Calculated properties

PET-OMat-S (machine-learned potential) run on Ag3Ni2PtO6 (No. 12) finished: K0 = 124 GPa
DFT (PBEsol) run on Zn2Cd2Se3Te (No. 6) finished: K0 = 53 GPa
DFT-LDA run on Sb2SSe2 (No. 166) finished: K0 = 48 GPa
DFT (PBEsol) run on La2AsTe (No. 166) finished: K0 = 66 GPa
MACE-MPA-0 (machine-learned potential) run on IrRh5Co8 (C2) finished: K0 = 231 GPa
r2SCAN meta-GGA run on ZnSr4 (No. 139) finished: K0 = 16 GPa
PET-OMat-S (machine-learned potential) run on Ga2InB2N5 (No. 1) finished: K0 = 202 GPa
r2SCAN meta-GGA run on RuCaBa2O6 (No. 225) (remark: not the ground state) finished: K0 = 123 GPa
DFT (PBEsol) run on Cu2SiO3 (No. 36) (remark: doubtful: it relaxed to a cell whose proportions differ from the given one's by over 8%) finished: K0 = 66 GPa
DFT (PBEsol) run on IrNi3CuAl5 (P4mm) finished: K0 = 176 GPa
DFT (PBEsol) run on Al3NiPt2 (No. 123) finished: K0 = 191 GPa
PET-OMat-S (machine-learned potential) run on NaK2I3 (No. 71) finished: K0 = 11 GPa
MACE-MPA-0 (machine-learned potential) run on Y5ScAs3Te3 (Cm) finished: K0 = 67 GPa
PET-OMat-S (machine-learned potential) run on NiPt5GeSi2 (No. 119) finished: K0 = 177 GPa
r2SCAN meta-GGA run on SnAl2MgAs4 (No. 121) finished: K0 = 65 GPa
MACE-MPA-0 (machine-learned potential) run on PtPd3Si4 (No. 6) finished: K0 = 154 GPa